First-principles data

HSE06 gives GaAl3P4 (space group P3m1) a computed energy gap of 2.44 eV. HSE06 predicts that GaAl(BO$_3$)$_2$ (space group R-3) has a net spin moment of 0.00 μB per atom. r²SCAN+D4 predicts that CdTe$_3$ (space group P-3m1) (remark: the magnetic order is undecided) has a net spin moment of 0.00 μB per atom. r2SCAN predicts that RbNaCaLu$_4$O$_8$ (space group P2$_1$/m) has a formation energy of -3.29 eV/atom.